Ag₅Fe₄ [I4/mmm] by MACE-MPA-0 (machine-learned potential) → E_f 0.29 eV atom⁻¹
Mg2ScPd2 [C2/m] by DFT-LDA → E_f -0.65 eV atom⁻¹
MoW₂TaAs₄ [Amm2] by optB88-vdW → E_f -0.03 eV atom⁻¹
Hf₃MgN₄ [Pm-3m] by r²SCAN → E_f -1.82 eV atom⁻¹
NbTiGe [Ima2] by MS0 (remark: doubtful: it includes the strain energy of another functional's geometry) → E_f -0.57 eV atom⁻¹
TiCuAl2 [P4/mmm] by HSE (remark: doubtful: it includes the strain energy of another functional's geometry) → E_f -0.41 eV atom⁻¹
BeCd3STe3 [R3m] by HSE → E_f -0.54 eV atom⁻¹
Hf4AgSnN2 [P-6m2] by HSE (remark: doubtful: it includes the strain energy of another functional's geometry) → E_f -0.97 eV atom⁻¹
NiRhY₂ [P4/mmm] by GGA-PBEsol → E_f -0.58 eV atom⁻¹
ZrMg₃ [P4/mmm] by r²SCAN → E_f 0.00 eV atom⁻¹
TlIrZrMg [F-43m] by GGA-PBEsol → E_f -0.28 eV atom⁻¹
Ta₂Hf₂CN₂ [Imm2] by DFT-LDA → E_f -1.32 eV atom⁻¹